HSE06 run on interstitial O near the interface of amorphous HfO2 on amorphous InGa3Zn2O8, 1.1 Å into the amorphous InGa3Zn2O8 from interface 1, bonded to 1 Hf + 1 O at charge +2, bonded to 1 Ga + 1 Hf + 1 In at charge -2 (remark: one site in one model; this method missed its lab check; includes rebonding) finished: vertical charge transition level above the VBM of amorphous InGa₃Zn₂O₈ (charge +1 → 0) = 3.59 eV, Franck-Condon shift in the final state of the +1 → 0 charge transition = 2.18 eV, configuration coordinate displacement ΔQ for the +1/0 transition = 19.5 amu^½ Å